Simulation summary

When orthorhombic magnesium lead germanide (Mg7PbGe4) [Imm2, No. 44] (middle dopant pair) is calculated with r²SCAN (remark: doubtful: the cells may differ in a second way, such as a distortion that only some of them made, so their differences needn't come from the stated change), the pair binding energy (negative = bound) is -0.739 eV.

We ran BEEF-vdW on the (100) surface plane of tetragonal intermetallic FeCoPt2 [I4/mmm, No. 139] (9.4 Å thick film) (remark: doubtful: it includes the strain energy of another functional's geometry) and found that its specific surface energy is 2.13 J m⁻².

When the (010) surface plane of orthorhombic intermetallic V2FePt3 [Cmmm, No. 65] (11.3 Å thick film) is calculated with r²SCAN+rVV10 (remark: not the ground state; doubtful: it includes the strain energy of another functional's geometry), the specific surface energy is 2.89 J m⁻².

We ran PBE0@PBE on a 2D sheet of In2SeS and found that its IP is 6.94 eV.